Within r²SCAN, YIrGa2 (Cmcm) is found to have an average Bader charge of Y of 1.73 e, an average Bader charge of Ir of -1.71 e and an average Bader charge of Ga of -0.01 e.

Within r²SCAN, TiMn$_4$Sn (No. 216) is found to have a Fermi-level density of states of 0.85 per eV per atom.

Within r2SCAN shifted to the HSE06 gap, Na4CaH6 (Cmcm) is found to have a RI (long-wavelength limit) of 1.70, a high-frequency dielectric constant of 2.90, a 589 nm refractive index of 1.76, a Δn (long-wavelength limit) of 0.012, a 589 nm birefringence of 0.010 and an Abbe number V$_d$ of 20.

Within r²SCAN, Sr$_4$Nb$_2$O$_9$ (No. 1) is found to have an E above hull of 37 meV per atom, a cohesive energy of 6.19 eV atom⁻¹ and a ρ$_{calc}$ of 5.23 g/cc.